Calculated properties

| Compound | Space group | Theory | Remark | Result |
|---|---|---|---|---|
| MoB2 | Pmmn | BEEF-vdW | - | lowest Γ-point phonon frequency excluding acoustic modes (imaginary reported as negative) 224.6 cm-1 |
| RhAuCuZn | Pmmm | GGA-PBEsol | without LO-TO splitting | maximum zone-center phonon frequency (no LO-TO splitting) 227 cm-1 |